First-principles data

Compound	Symmetry	System	Theory	Result	lab value
WTaC	P3̄m1, #164	-	r2SCAN	unit-cell parameter a 3.083 Å; cell parameter along the c axis 19.13 Å	-
Pt₃Fe₂	Fdd2, #43	(100) surface, thickness t = 9.2 Å	LDA	net spin moment 1.44 Bohr magnetons per atom	-
SnPd	P6₃/mmc, #194	(101̄0) surface, thickness t = 10.6 Å	r2SCAN+rVV10	calculated band gap 0.00 eV	bulk SnPd (B31, Pnma): band gap = 0 eV (a metal, no gap)
BiGaTe₂	R3̄m, #166	(101̄0) surface, thickness t = 6.3 Å	PBEsol	surface formation energy 0.48 J m⁻²	-